Simulation summary

Within rVV10, a 2D slab of SiP (silicon phosphide) is found to have a ΔHf of -0.08 eV/atom.